Simulation summary

Hg3ZnSeTe3 in Pmm2 by HISS -> CBM effective mass 0.05 m_0
Zn2HgMgSe4 in I-42m, No. 121 by AM05 -> CBM effective mass 0.10 m_0